At the r²SCAN level, La2Au4ZnGe3 [P-4m2] shows a theoretical band gap in the presence of spin-orbit coupling of 0.00 eV.